According to GGA-PBE, an isolated sheet of Al2Ga4Se3S3 (remark: doubtful) has an E_vac − E_CBM of 3.75 eV.